CIN (R3m) / PET-MAD-S 1.6+D3(BJ) (machine-learned potential) / atomic volume: 25.3 Å3/atom
MnCo5Tl6 (Cmmm), -1% (001) biaxial strain / PBEsol / near-Fermi-level density of states (DOS, window half-width ≈ 0.4 eV): 0.980 states/eV per atom / DOS spin polarization near E_F: -39.01 % / largest on-site spin moment: 3.541 μB / strain energy per atom: 1.263 meV per atom / average of the two in-plane principal stresses (tension taken as positive): -1.264 GPa
MgCdBe2Te4 (P3m1) / HSE06 / ρ: 4.918 g cm⁻³ / average nearest-neighbor distance: 2.570 angstrom / lattice parameter a: 4.244 angstrom / lattice parameter c: 14.40 angstrom / average distance from the Be site to its 4 nearest neighbors: 2.532 angstrom
ZrSnSe2Te2 (P-3m1), +1.5% (0001) biaxial strain / r2SCAN+D3(BJ) / calculated band-gap energy: 0.00 eV
Ca3NiMnO6 (R-3c), -3.6% (11-20) biaxial strain / r2SCAN (remark: not the ground state; doubtful: two programs disagree under PBEsol) / 50th-percentile optical transition energy: 7.124 eV
SrCu6F8 (R-3) / GW (G0W0@PBEsol) / calculated band-gap energy: 1.37 eV
Cu2CaGeSe4 (I-42m) / WC / calculated band-gap energy: 0.50 eV
FeCu2Ga3 (P4/mmm) / HSE06 / atomic volume: 12.8 Å3/atom
Ga3Al5As3Sb5 (R3m) / PET-OMat-S (machine-learned potential) / elastic stiffness coefficient c44: 27.80 GPa / Poisson's ratio from the Hill-averaged bulk and shear moduli: 0.250 / H_V (empirical estimate): 4.679 GPa / longitudinal wave velocity of the polycrystalline aggregate: 4.588 km/s / speed of sound (shear waves, polycrystal): 2.648 km/s / elastic Debye temperature θ_D: 289.4 K
Cr3Ge (Pm-3n), -0.5% uniaxial strain along [111] / mBEEF / atomic volume: 11.4 Å3/atom
SrCaPdNiAs4 (P1), [100] axis strained uniaxially by +1% / MACE-MPA-0 (machine-learned potential) / atomic volume: 20.8 Å3/atom
L10 VRh, under 12 GPa pressure / PBEsol / near-Fermi-level density of states (DOS, window half-width ≈ 0.2 eV): 1.018 states/eV per atom / Fermi velocity averaged over the Fermi surface: 4.683 10⁵ m/s